{"formula": "Ce3Co8P6", "sg": "Amm2", "xc": "r2SCAN", "atomic volume [Å³/atom]": 13.9}
{"formula": "HT-cuprous cyanide", "sg": "R3m", "xc": "r2SCAN", "heat of formation [eV per atom]": 0.35, "observed": "CuCN (phase not stated): formation enthalpy 96.2 kJ/mol, or 0.332 eV/atom (298 K)"}
{"formula": "AlSn2PO6", "sg": "P-31c", "xc": "r²SCAN+rVV10", "atomic volume [Å³/atom]": 13.3}
{"formula": "C2O2N2S2", "sg": "C2/c", "xc": "r²SCAN+D4", "heat of formation [eV per atom]": -0.15}
{"formula": "CsTl4I5", "sg": "P4/mmm", "xc": "DD-RSH-CAM with spin-orbit coupling", "theoretical difference between the lowest direct and fundamental band gaps (E_dir − E_g) in DD-RSH-CAM [eV]": 0.41}
{"formula": "InAl3O6", "sg": "R32", "xc": "PBE", "atomic volume [Å³/atom]": 9.8}
{"formula": "Nd2SiO4S", "sg": "P2/c", "xc": "PBE", "theoretical density [g/cm^3]": 5.39, "decomposition energy (negative if stable) [meV per atom]": -8}
{"formula": "MnAs2O6", "sg": "P-31m", "xc": "r2SCAN", "heat of formation [eV per atom]": -1.53}